Computed values

clean (110) surface of tantalum, reaction MoCl5 → MoCl4* + Cl* at a full inhibitor layer of aniline (bound by aniline → C6H6N* + ½ H2; 2.4 per nm²), less one molecule per cell,, 1.23 nm² periodic slab, gas held at 10 Pa / transition-state theory on r2SCAN+rVV10 (remark: not checked against measurements; with estimated vibrations) / log10 of the frequency factor for reaction of the adsorbed molecule in s⁻¹ at 400 °C: 13.2 / log10 of the first-order rate constant for reaction of the adsorbed species, in s⁻¹, at 400 °C: 10.4
W(110) with a (2×1) overlayer of 0.5 ML O in threefold hollow sites, reaction RuCp2 → C10H9Ru* + H* (by C-H scission, with the H going to the surface's O; RuCp2 = bis(cyclopentadienyl)ruthenium), 1.13 nm² periodic slab, gas held at 10 Pa / transition-state theory on r2SCAN+rVV10 (remark: this method missed its lab check on sticking probabilities; with estimated vibrations) / log10 of the frequency factor for reaction of the adsorbed molecule in s⁻¹ at 250 °C: 12.1 / log10 of the first-order rate constant for reaction of the adsorbed species, in s⁻¹, at 250 °C: 7.5
Si(100)-(2×1) with two H per dimer, one on each dimer atom, reaction Hf(MeCp)2Me(OMe) → Hf(MeCp)2(OMe)* + Me* (opening one of the surface's Si-Si bonds; Hf(MeCp)2Me(OMe) = methoxo(methyl)bis(methylcyclopentadienyl)hafnium), 1.18 nm² periodic slab, gas held at 10 Pa / transition-state theory on r2SCAN+rVV10 (remark: this method missed its lab check on sticking probabilities; from a constrained structure, not a true saddle; with estimated vibrations) / log10 of the frequency factor for reaction of the adsorbed molecule in s⁻¹ at 250 °C: 11.3 / log10 of the first-order rate constant for reaction of the adsorbed species, in s⁻¹, at 250 °C: -2.2
bare TiN(100), reaction [C4H9S]* + AlHMe2 → Me* + [C4H9S]AlHMe (AlHMe2 = hydridodimethylaluminium) at a full inhibitor layer of butanethiol (bound by BuSH → C4H9S* + ½ H2; 5.6 per nm²), less one molecule per cell,, 1.78 nm² cell, gas at 10 Pa / transition-state theory on r2SCAN+rVV10 (remark: not checked against measurements; from a constrained structure, not a true saddle; other bonds change too; the products lie above the transition state; the reference layer relaxed to a lower form; the top may be a constrained point on the way into the layer; with estimated vibrations) / log10 of the frequency factor for reaction of the adsorbed molecule in s⁻¹ at 250 °C: 13.2 / log10 of the first-order rate constant for reaction of the adsorbed species, in s⁻¹, at 250 °C: -0.1